Simulation summary

Formula, Symmetry, System, Method, Remark, Result
monoclinic LuYLi6As4, C2/m, (100) in-plane biaxial strain of +1%, DFT (PBEsol), -, computed band-gap energy 0.00 eV
tetragonal Cd2AsI, I-42d, pressurized to 1 GPa, CAM-B3LYP, without LO-TO splitting, top zone-centre optical mode 258 cm-1
trigonal ZrTi2HfN4, P3m1, -, HSE06 hybrid DFT, -, mean density of states in a window of roughly ±0.2 eV centred on E_F 0.269 states/eV per atom
FeB-type TiSi, Pnma, -, HSE06 hybrid DFT, without LO-TO splitting, top zone-centre optical mode 473 cm-1